Computed values

Compound  Case  Method  Remark  Result
complexation reaction [NbO(O2)(OH)(H2O)3] + H2O2 ⇌ [Nb(O2)2(OH)(H2O)3] + H2O in aqueous medium  ligand, in any protonation state: peroxide  ωB97M-V/SMD//B3LYP-D4 with 12 explicit outer waters plus a DLPNO-CCSD(T) correction found without them  not checked against measurements, and ωB97M-V/SMD's mean absolute error on binding constants is 1.8 log units  log10(K_eq) at T = 25 °C 4.8
the aqueous equilibrium [SbCl2(OH)2]⁻ + Cl⁻ + H⁺ ⇌ [SbCl3(OH)]⁻ + H2O  -  DLPNO-CCSD(T)/CBS//B3LYP-D4 plus ωB97M-V/SMD solvation with no outer waters and a literature proton hydration energy  not checked against measurements, and ωB97M-V/SMD's mean absolute error on binding constants is 8.1 log units  log10(K_eq) at T = 25 °C 9.4
complexation reaction [Si(C2H3O2)(OH)3] + C2H4O2 ⇌ [Si(C2H3O2)2(OH)2] + H2O in aqueous medium  ligand, in any protonation state: acetate  ωB97M-V/SMD//B3LYP-D4 with no outer waters  not checked against measurements, and ωB97M-V/SMD's mean absolute error on binding constants is 8.1 log units  log10(K_eq) at T = 25 °C -4.8; standard free energy of reaction (ΔG°_r, 25 °C) 27.5 kJ/mol
aqueous equilibrium [NbO(OH)4(H2O)]⁻ + C6H8O7 ⇌ [Nb(C6H5O7)(OH)3]⁻ + 3 H2O  ligand, in any protonation state: citrate  r2SCAN-D4/SMD//B3LYP-D4 with no outer waters  not checked against measurements, and ωB97M-V/SMD's mean absolute error on binding constants is 8.1 log units  log10(K_eq) at T = 25 °C 18.7
aqueous-phase conversion of [VO2(OH)2]⁻ to [VO2(C2O4)(H2O)]⁻ by C2H2O4 with release of H2O  ligand, in any protonation state: oxalate  ωB97M-V/C-PCM//B3LYP-D4 with no outer waters  not checked against measurements, and ωB97M-V/SMD's mean absolute error on binding constants is 8.1 log units  log10(K_eq) at T = 25 °C 7.9
the aqueous equilibrium [NbO(OH)3(H2O)2] + H4SiO4 ⇌ [NbO(H3SiO4)(OH)2(H2O)2] + H2O  ligand, in any protonation state: silicate  ωB97M-V/SMD//B3LYP-D4 with 12 explicit outer waters plus a DLPNO-CCSD(T) correction found without them  not checked against measurements, and ωB97M-V/SMD's mean absolute error on binding constants is 1.8 log units  log10(K_eq) at T = 25 °C 2.9
aqueous-phase conversion of [NbOF2(OH)2(H2O)]⁻ to [NbOF3(OH)(H2O)]⁻ by HF with release of H2O  -  ωB97M-V/C-PCM//B3LYP-D4 with no outer waters  not checked against measurements, and ωB97M-V/SMD's mean absolute error on binding constants is 8.1 log units  log10(K_eq) at T = 25 °C 10.6
reaction of [Zr(OH)2(H2O)6]²⁺ with C2H2O4 in water to give [Zr(C2O4)(H2O)6]²⁺ and 2 H2O  ligand, in any protonation state: oxalate  PBE0-D3(BJ)/SMD//B3LYP-D4 with no outer waters  not checked against measurements, and ωB97M-V/SMD's mean absolute error on binding constants is 8.1 log units  log10(K_eq) at T = 25 °C 10.8